First-principles data

harmonic transition-state theory on RPBE//rev-vdW-DF2 predicts that the reaction CH3C(C)CH* → CH3C(C)C* + H* on Ru(0001) has a log10 of the forward rate constant in s⁻¹ (200 °C) of 6.9, a log10 of the forward rate constant in s⁻¹ (300 °C) of 8.0, a log10 of the forward rate constant in s⁻¹ (400 °C) of 8.7 and a log10 of the backward rate constant in s⁻¹ (300 °C, per site at unit coverages) of 8.3.
harmonic transition-state theory on RPBE//rev-vdW-DF2 gives *MoO3 → *MoO2 + *O over Mo(111) a log10 of the forward rate constant in s⁻¹ (200 °C) of 3.2, a log10 of the forward rate constant in s⁻¹ (300 °C) of 4.9, a log10 of the forward rate constant in s⁻¹ (400 °C) of 6.1, a log10 of the backward rate constant in s⁻¹ (300 °C, per site at unit coverages) of 12.2 and a log10 of the reaction probability per collision from the gas (300 °C) of 0.0.